When an O atom (bonded to 1 In and 3 Ga; 3.70 Å from the defect) at an O vacancy (charge +2; the missing O was bonded to 1 In, 1 Ga and 2 Zn; nearest metals Zn at 2.0 Å, Ga at 2.1 Å, Zn at 2.1 Å, In at 2.9 Å and Zn at 3.1 Å) in low-density a-InGaZnO4 model with ρ = 4.75 g·cm⁻³ is calculated with HSE06 on r2SCAN geometries (remark: such values missed their lab check; a learned potential made the glass), the C_Q (e²qQ/h) of ¹⁷O is 3.08 MHz.